Calculated properties

## Co2CdZnO4 (Cm)
PET-OMat-S (machine-learned potential) results
remark: not the ground state
lowest optical phonon at the zone centre (negative if imaginary): 59.33 cm⁻¹

## AlInN2 (Cm), +0.75% biaxial strain in the (001) plane
DFT-PBEsol results
lowest optical phonon at the zone centre (negative if imaginary): 94.09 cm⁻¹

## zinc telluride (ZnTe) (#181), +2.25% biaxial strain in the (0001) plane, other dimensions held
MACE-MPA-0 (machine-learned potential) results
lowest optical phonon at the zone centre (negative if imaginary): 41.10 cm⁻¹

## zinc-blende GaAs (F-43m), +1% biaxial strain in the (001) plane
bond-order (force field) results
lowest optical phonon at the zone centre (negative if imaginary): 301.1 cm⁻¹

## cadmium metatitanate (CdTiO3) (#161), on the lattice of ZnTiO3
DFT-PBEsol results
lowest optical phonon at the zone centre (negative if imaginary): 96.86 cm⁻¹

## Ge2SSe, two-dimensional (2D) nanosheet, +1% uniaxial strain in its plane, at right angles to a shortest lattice vector
DFT-PBEsol results
lowest optical phonon at the zone centre (negative if imaginary): 77.80 cm⁻¹

## Mg3Sb2 (P-3m1), -1% biaxial strain in the (11-20) plane
DFT-r2SCAN results
lowest optical phonon at the zone centre (negative if imaginary): 78.19 cm⁻¹

## AlBNAs (#187)
PET-OMat-S+D3(BJ) (machine-learned potential) results
lowest optical phonon at the zone centre (negative if imaginary): -127.1 cm⁻¹

## LuCuNI (#156)
PET-OMat-S+D3(BJ) (machine-learned potential) results
lowest optical phonon at the zone centre (negative if imaginary): 57.83 cm⁻¹

## sodium ferrate(VI) (Na2FeO4) (#63), -2.4% biaxial strain in the (001) plane, other dimensions held
DFT-PBE results
lowest optical phonon at the zone centre (negative if imaginary): -48.21 cm⁻¹

## InGaS2 (#186)
rVV10 results
lowest optical phonon at the zone centre (negative if imaginary): 20.70 cm⁻¹

## Cr2Ga (#139)
DFT-r2SCAN results
lowest optical phonon at the zone centre (negative if imaginary): 211.5 cm⁻¹

## Ag3CuAu8 (C222)
MACE-MPA-0 (machine-learned potential) results
lowest optical phonon at the zone centre (negative if imaginary): -43.36 cm⁻¹

## stannic sulfide (SnS2) (#122)
DFT-PBE results
lowest optical phonon at the zone centre (negative if imaginary): 63.11 cm⁻¹

## WMoS3Se (#156), -0.5% biaxial strain in the (0001) plane
PBE+D3(BJ) results
lowest optical phonon at the zone centre (negative if imaginary): 32.07 cm⁻¹

## CaPbS2 (P4/mmm), on the lattice of CaPbSe2
DFT-PBE results
lowest optical phonon at the zone centre (negative if imaginary): -31.73 cm⁻¹